| crystal | space group | case | theory | remark | result |
|---|---|---|---|---|---|
| theta-Al₂O₃ | C2/m | Ga_Al–V_Al complex, charge -2, spin 1/2, on the Al site with 4 O at a mean 1.77 Å and the Al site with 4 O at a mean 1.77 Å, about C1 symmetry, nucleus: O with 2 Al at 1.89 to 1.90 Å, with the most spin | DD-PBE0 on HSE06 geometries | - | isotropic ¹⁷O hyperfine coupling a -53.5 MHz; axial ¹⁷O hyperfine coupling b (A∥ = a + 2b) -135 MHz; quadrupole coupling eQVzz/h of ¹⁷O -15.8 MHz; net spin on the atom (in its Voronoi cell) 0.919 electrons |
| alpha-quartz SiO₂ | P3₂21 | P_Si–S_O complex, charge 0, spin 1/2, about C1 symmetry, nucleus: O with 1 P at 1.59 Å and 1 Si at 1.63 Å, 1.59 Å from the atom with the most spin | PBEsol on HSE06 geometries | this charge is never the stable one | isotropic ¹⁷O hyperfine coupling a -27.0 MHz; axial ¹⁷O hyperfine coupling b (A∥ = a + 2b) -2.26 MHz; quadrupole coupling eQVzz/h of ¹⁷O -7.22 MHz; net spin on the atom (in its Voronoi cell) 0.016 electrons |
| baddeleyite-type HfO₂ | - | Zr_Hf–Cuᵢ complex, charge 0, spin 1/2, about C1 symmetry, nucleus: O with 3 Hf at 2.10 to 2.29 Å, 1 Cu at 2.19 Å and 1 Zr at 2.24 Å, 2.24 Å from the atom with the most spin | PBEsol on HSE06 geometries | this charge is never the stable one | isotropic ¹⁷O hyperfine coupling a -38.8 MHz; axial ¹⁷O hyperfine coupling b (A∥ = a + 2b) -10.3 MHz; quadrupole coupling eQVzz/h of ¹⁷O 1.33 MHz; net spin on the atom (in its Voronoi cell) 0.075 electrons |
| β-Ga2O3 | C2/m | Hg on Ga's site, charge +1, spin 1, on the Ga site with 6 O at a mean 2.00 Å, about Cs symmetry, nucleus: O with 3 Ga at 1.89 to 2.08 Å and 1 Hg at 2.20 Å, 2.2 Å from the atom with the most spin, mean of 2 alike | DD-PBE0 on HSE06 geometries | - | isotropic ¹⁷O hyperfine coupling a -21.9 MHz; axial ¹⁷O hyperfine coupling b (A∥ = a + 2b) -16.7 MHz; quadrupole coupling eQVzz/h of ¹⁷O -3.09 MHz; net spin on the atom (in its Voronoi cell) 0.189 electrons |
| monoclinic ZrO₂ | - | Ge_Zr–Hf_Zr complex, charge -1, spin 1/2, about C1 symmetry, nucleus: O with 3 Zr at 2.10 to 2.21 Å, 2.46 Å from the atom with the most spin | HSE06 hybrid DFT | this charge is never the stable one | isotropic ¹⁷O hyperfine coupling a -35.5 MHz; axial ¹⁷O hyperfine coupling b (A∥ = a + 2b) -7.95 MHz; quadrupole coupling eQVzz/h of ¹⁷O -0.76 MHz; field-gradient asymmetry η 0.74; net spin on the atom (in its Voronoi cell) 0.059 electrons; net s spin on the atom (in its PAW sphere) 0.004 electrons |
| rutile (TiO₂) | - | point defect Co_Ti, charge +2, spin 3/2, about Cs symmetry, nucleus: O with 1 Co at 1.81 Å and 2 Ti at 2.22 to 2.24 Å, 2.57 Å from the atom with the most spin | HSE06 hybrid DFT | a lower, rearranged state exists | isotropic ¹⁷O hyperfine coupling a -21.0 MHz; axial ¹⁷O hyperfine coupling b (A∥ = a + 2b) -39.9 MHz; quadrupole coupling eQVzz/h of ¹⁷O -11.1 MHz; field-gradient asymmetry η 0.85; net spin on the atom (in its Voronoi cell) 0.828 electrons; net s spin on the atom (in its PAW sphere) 0.014 electrons |
| bixbyite Y₂O₃ | - | Ge_Y–Hᵢ complex, charge -1, spin 1/2, on the Y site with 6 O at a mean 2.28 Å, about C1 symmetry, nucleus: O with 3 Y at 2.19 to 2.21 Å, 3.01 Å from the atom with the most spin | r2SCAN on HSE06 geometries | this charge is never the stable one; in a test radical the isotropic part was over 25% off the all-electron value | isotropic ¹⁷O hyperfine coupling a -8.48 MHz; axial ¹⁷O hyperfine coupling b (A∥ = a + 2b) -2.64 MHz |
| HfZrO₄ | Pc | C_O–Sc_Hf complex, polar orthorhombic phase, Hf and Zr in alternate (001) planes, charge +2, spin 1/2, on the O site with 1 Hf and 2 Zr at a mean 2.11 Å, about C1 symmetry, nucleus: O with 1 C at 1.41 Å, 2 Zr at 2.19 to 2.35 Å and 1 Hf at 2.25 Å, 1.41 Å from the atom with the most spin | r2SCAN on HSE06 geometries | in a test radical the isotropic part was over 25% off the all-electron value | isotropic ¹⁷O hyperfine coupling a -15.0 MHz; axial ¹⁷O hyperfine coupling b (A∥ = a + 2b) -10.5 MHz |
| InGaZnO4 | No. 10 | Tc-for-Ga substitution, Ga and Zn ordered in rows, charge 0, spin 2, about Cs symmetry, nucleus: O with 1 Ga at 1.84 Å, 1 Zn at 1.99 Å and 1 Tc at 2.03 Å, 2.03 Å from the atom with the most spin, mean of 2 alike | r2SCAN on HSE06 geometries | in a test radical the isotropic part was over 25% off the all-electron value | isotropic ¹⁷O hyperfine coupling a -13.1 MHz; axial ¹⁷O hyperfine coupling b (A∥ = a + 2b) 1.13 MHz |
| MgO | - | N_O–Na_Mg complex, charge +3, spin 1/2, about C1 symmetry, nucleus: O with 6 Mg at 1.88 to 2.21 Å, 3.13 Å from the atom with the most spin | HSE06 hybrid DFT | - | isotropic ¹⁷O hyperfine coupling a -1.10 MHz; axial ¹⁷O hyperfine coupling b (A∥ = a + 2b) -1.04 MHz; quadrupole coupling eQVzz/h of ¹⁷O 0.76 MHz; field-gradient asymmetry η 0.55; net spin on the atom (in its Voronoi cell) 0.004 electrons; net p spin on the atom (in its PAW sphere) 0.004 electrons |
| alpha-quartz GeO₂ | P3₁21 | Al_Ge–N_O complex, charge +1, spin 1/2, about C1 symmetry, nucleus: O with 2 Ge at 1.72 to 1.75 Å, 3.0 Å from the atom with the most spin | PBEsol on HSE06 geometries | - | isotropic ¹⁷O hyperfine coupling a -3.92 MHz; axial ¹⁷O hyperfine coupling b (A∥ = a + 2b) -3.12 MHz; quadrupole coupling eQVzz/h of ¹⁷O -7.87 MHz; net spin on the atom (in its Voronoi cell) 0.018 electrons |
| ZnO | - | point defect Re_Zn, charge +3, spin 1, about C3v symmetry, nucleus: O with 4 Zn at 1.93 to 1.99 Å, 3.99 Å from the atom with the most spin, mean of 6 alike | HSE06 hybrid DFT | - | isotropic ¹⁷O hyperfine coupling a -1.26 MHz; axial ¹⁷O hyperfine coupling b (A∥ = a + 2b) -0.31 MHz; quadrupole coupling eQVzz/h of ¹⁷O -0.37 MHz; field-gradient asymmetry η 0.65; net spin on the atom (in its Voronoi cell) 0.003 electrons; net p spin on the atom (in its PAW sphere) 0.002 electrons |
| zircon-type HfSiO₄ | - | F_O–Si_Hf complex, charge +2, spin 1/2, about C1 symmetry, nucleus: O with 1 Si at 1.57 Å and 1 Hf at 2.06 Å, 2.55 Å from the atom with the most spin | PBEsol on HSE06 geometries | - | isotropic ¹⁷O hyperfine coupling a -12.6 MHz; axial ¹⁷O hyperfine coupling b (A∥ = a + 2b) -22.8 MHz; quadrupole coupling eQVzz/h of ¹⁷O -2.31 MHz; net spin on the atom (in its Voronoi cell) 0.145 electrons |
| tetragonal SrTiO₃ | I4/mcm | F_O–Mg_Ti complex, charge 0, spin 1/2, on the O site with 4 Sr and 2 Ti at a mean 2.49 Å, about C1 symmetry, nucleus: O with 2 Ti at 1.92 to 2.07 Å and 2 Sr at 2.62 to 2.72 Å, 2.57 Å from the atom with the most spin | r2SCAN on HSE06 geometries | this charge is never the stable one; some of the distortion may be the host's own; in a test radical the isotropic part was over 25% off the all-electron value | isotropic ¹⁷O hyperfine coupling a -24.1 MHz; axial ¹⁷O hyperfine coupling b (A∥ = a + 2b) -25.4 MHz |
| cubic diamond (C) | - | O_C–S_C complex, charge +1, spin 1/2, about Cs symmetry, nucleus: O with 2 C at 1.39 Å, part of the defect, 2.02 Å from the atom with the most spin | DD-PBE0 on HSE06 geometries | - | isotropic ¹⁷O hyperfine coupling a -153 MHz; axial ¹⁷O hyperfine coupling b (A∥ = a + 2b) -12.4 MHz; quadrupole coupling eQVzz/h of ¹⁷O -13.3 MHz; net spin on the atom (in its Voronoi cell) 0.088 electrons |